Simulation summary

Task: estimate the DFT-PBEsol result for defective SrTiO3 (perovskite, 8 f.u. cell, 1 Sr vacancy + 1 O vacancy) (energetically preferred among sampled configurations, mechanically free) (remark: not checked against measurements).
Answer: energy relative to 0.875 perovskite SrTiO3 + 0.125 rutile TiO2 270.7 meV per formula unit